[DFT (r2SCAN)] orthorhombic intermetallic TaV6Ru5 in Immm, no. 71: number of 5d electrons per tantalum atom in filled states = 4.3, mean energy of the filled tantalum 5d states measured from the Fermi level = -2.55 eV, number of 3d electrons per vanadium atom in filled states = 3.8, mean energy of the filled vanadium 3d states measured from the Fermi level = -2.60 eV, number of 4d electrons per ruthenium atom in filled states = 7.3, mean energy of the filled ruthenium 4d states measured from the Fermi level = -3.54 eV
[r2SCAN + spin-orbit coupling] cubic cesium potassium gadolinium iodide Cs2KGdI6 in Fm-3m, no. 225: spin magnetization = 0.16 T
[DFT (r2SCAN)] tetragonal NaPtPS4 in I4/mcm, no. 140: formation energy relative to the convex hull = 12 meV per atom, cohesive energy = 3.80 eV/atom, mass density = 3.76 g/cm3, energy of formation including the spin-orbit interaction = -0.655 eV/atom
[r2SCAN+rVV10] monoclinic rubidium potassium indium chloride RbK2InCl4 in P2/m, no. 10: calculated energy band gap = 3.67 eV